Computed values

rev-vdW-DF2 gives the band of the Si-O stretch of OH bonded to Si (mixed with the bend of OH bonded to Si; motion of the slab's own bonds; the higher in wavenumber of 2 such; one mode per cell) at the reacting site before the step O-H* + Hf(NEtMe)4 → O-Hf(NEtMe)3* + HNEtMe on amorphous SiO$_2$ with 4.1 OH/nm² (computational cell 1.5 nm² in area) (remark: such values missed their lab check in r2SCAN+rVV10; one small patch, and a learned potential made the glass) a harmonic vibrational wavenumber ν̃ of 1039 cm-1.